According to SevenNet-l3i5 (machine-learned potential), HfIrCoIn (F-43m) has a longitudinal wave velocity of the polycrystalline aggregate of 3.942 km/s, a S-wave velocity of the polycrystalline material of 1.402 km/s and an elastic-constant Debye temperature T$_{D}$ of 186.5 K.
At the DFT-PBEsol level, a neutral Ni vacancy in Rb4NiO4 (C2/m) (36-atom cell) shows a maximum local spin moment of 1.053 μ_B.